First-principles data

* Ge(100)-(2×1) with singly Cl-capped dimer atoms and 6.3 O/nm² adsorbed, reaction 1/2 O2(g) → O(surface), 1.28 nm² supercell: HSE06//r²SCAN+rVV10 (remark: r2SCAN+rVV10 missed its lab check on metals; a rebuilt layer, which a real surface needn't reach) mean reaction energy (from zero up to this coverage) -2.28 eV, mean reaction energy (from 3.1 per nm² up to this coverage) -2.35 eV
* I-adsorbed Ir(100) (θ = 10.2 I/nm², initially adsorbate-free surface), reaction HI(g) → I(surface) + 1/2 H2(g), 1.18 nm² supercell: RPBE//r²SCAN+rVV10 (remark: r2SCAN+rVV10 missed its lab check; a rebuilt layer, which a real surface needn't reach) mean reaction energy (from zero up to this coverage) -0.73 eV
* initially bare GaN(10-10) with 6.1 N per nm² removed and 3 F put in place of each, reaction N(surface) + 3 HF(g) → 3 F(surface) + NH3(g), 0.99 nm² supercell: r²SCAN+rVV10 (remark: not checked against measurements; a rebuilt layer, which a real surface needn't reach) mean reaction energy (from zero up to this coverage) -3.37 eV, mean reaction energy (from 4.1 per nm² up to this coverage) -2.78 eV
* 4H-SiC(000-1):H (1 ML H on the top C layer) after substitution of 9.2 H nm⁻² by I, reaction H(surface) + HI(g) → I(surface) + H2(g), 0.98 nm² supercell: rev-vdW-DF2//r²SCAN+rVV10 (remark: r2SCAN+rVV10 missed its lab check on metals; on the hexagonally stacked one of this polytype's two terraces; this coverage is unstable against its neighbours, or a lower structure was missed) mean reaction energy (from zero up to this coverage) 1.54 eV, mean reaction energy (from 6.1 per nm² up to this coverage) 3.28 eV
* S-adsorbed Al(100) (θ = 12.6 S/nm², initially adsorbate-free surface), reaction S(g) → S(surface), 1.27 nm² supercell: r²SCAN+rVV10 (remark: this method missed its lab check; a rebuilt layer, which a real surface needn't reach) mean reaction energy (from zero up to this coverage) -5.09 eV
* N-adsorbed Rh(100) (θ = 0.9 N/nm², initially adsorbate-free surface), reaction NH3(g) → N(surface) + 3/2 H2(g), 1.15 nm² supercell: RPBE//r²SCAN+rVV10 (remark: r2SCAN+rVV10 missed its lab check) mean reaction energy (from zero up to this coverage) 0.67 eV
* initially adsorbate-free CoSi2(111) with an outermost Si-Co-Si trilayer, bearing 0.9 adsorbed Cl atoms per nm², reaction 1/2 Cl2(g) → Cl(surface), 1.10 nm² supercell: r²SCAN+rVV10 (remark: not checked against measurements) mean reaction energy (from zero up to this coverage) -2.14 eV
* initially clean Si(111)-(2×2) adatom–rest-atom surface after adsorption of 1.3 F atoms per nm², reaction 1/2 F2(g) → F(surface), 1.53 nm² supercell: rev-vdW-DF2//r²SCAN+rVV10 (remark: r2SCAN+rVV10 missed its lab check on metals) mean reaction energy (from zero up to this coverage) -4.53 eV
* rearranged bare monoclinic ZrO2(001) after adsorption of 8.4 HF/nm², reaction HF(g) → HF(surface, split or whole), 1.07 nm² supercell: r²SCAN+rVV10 (remark: not checked against measurements; a rebuilt layer, which a real surface needn't reach) mean reaction energy (from zero up to this coverage) -1.92 eV, mean reaction energy (from 5.6 per nm² up to this coverage) -1.44 eV